a relaxation time of 10 fs in r²SCAN with spin-orbit coupling predicts that NaGeAs (R3m) (temperature: 900, doping: 20) has an n-type PF_max (900 K, τ = 10 fs) of 73.6 μW/(cm K²) and a maximum p-type power factor at 900 K (τ = 10 fs) of 45.9 μW/(cm K²).